Q: What does r2SCAN+D4 give for PtHfSe2S2 (R-3m)?
A: The ΔH_f is -1.12 eV/atom.

Experimentally, Bi2Se3 (R-3m) has a formation enthalpy of -33.45 kcal/mol (298 K, thermochemical measurement).
Q: What does r2SCAN+D4 give for guanajuatite (Bi2Se3)?
A: The ΔH_f is -0.43 eV/atom.

Task: estimate the GGA-PBEsol result for SrAlGe (P6_3/mmc).
Answer: ΔH_f -0.50 eV/atom

Task: estimate the r2SCAN+rVV10 result for K2Au2SbTe (P-6m2).
Answer: ΔH_f -0.57 eV/atom

Task: estimate the r2SCAN+D4 result for RhTe3 (Pnnm).
Answer: ΔH_f -0.33 eV/atom

Q: What does r²SCAN give for HgInAlS4 (I-4)?
A: The ΔH_f is -0.80 eV/atom.

Task: estimate the GGA-PBE result for YGe2 (P6/mmm).
Answer: ΔH_f -0.50 eV/atom

Task: estimate the r2SCAN+rVV10 result for NaLaRhH6 (Pmmm).
Answer: ΔH_f -0.51 eV/atom